DFT results

compound & space group & theory & shear modulus [GPa] & Young's modulus [GPa] \\
\hline
As$_3$CuHf$_5$ & P6$_3$/mcm & r2SCAN & 78 & 199 \\
InO$_4$Pa & Pbcn & r2SCAN & 60 & 161 \\
CuZnSiPSe2 & I-42d & r²SCAN+rVV10 & 38 & 98 \\
AcMnN$_2$ & C2 & r2SCAN & 64 & 164 \\